Simulation summary

TASK on r²SCAN+rVV10 geometries run on FE Hf0.5Zr0.5O2(111) (Pca2_1) between (111)-oriented platinum plates with no voltage across them, 6 cation planes thick, ordered alloy, fcc Pt strained to fit the film, abrupt single-domain model, polarization counted from cubic fluorite, with Ta in place of all the outermost cations and 1/2 O added for each outermost cation at its top interface (remark: not checked against measurements; an electrode reconstructed) finished: change in mean electron barrier of both interfaces on polarization reversal (P_up − P_down) = 0.11 eV
RPBE on r²SCAN+rVV10 geometries run on (001)-oriented polar orthorhombic HfO2 (space group Pca2_1) between short-circuited (110)-oriented tungsten electrodes, 8 cation planes thick, bcc W strained to fit the film, abrupt single-domain model, polarization counted from cubic fluorite, with 1/2 O added for each outermost cation at its top interface (remark: not checked against measurements) finished: change in mean electron barrier of both interfaces on polarization reversal (P_up − P_down) = -0.17 eV, E_up − E_down per unit area = 0.03 J m⁻²
RPBE on r²SCAN+rVV10 geometries run on MFM capacitor of tetragonal (P4mm) PbZr0.5Ti0.5O3 (001) with its Ir-terminated IrAl(001) top and bottom electrodes shorted, 16 cation planes thick, ending in (Zr,Ti)O2 below and PbO above, ordered alloy, CsCl-type IrAl strained to fit the film, abrupt single-domain model (remark: not checked against measurements; the electrode is strained by up to 5.7%; sensitive to the k-mesh; carriers spilled into the film in r2SCAN+rVV10, so barriers and fields reflect a pinned band edge, not the interface) finished: change in mean electron barrier of both interfaces on polarization reversal (P_up − P_down) = 0.58 eV
r²SCAN+rVV10 run on a shorted capacitor of polar (Pca21) Hf0.5Zr0.5O2 (111) between Rh(111) electrodes, 6 cation planes thick, ordered alloy, fcc Rh strained to fit the film, abrupt single-domain model, polarization counted from cubic fluorite, with 1/2 H added for each outermost cation at its top interface (remark: not checked against measurements) finished: change in mean electron barrier of both interfaces on polarization reversal (P_up − P_down) = -0.06 eV, E_up − E_down per unit area = -0.19 J m⁻², top-electrode voltage at which both polarization states are equally stable (to first order) = 0.28 V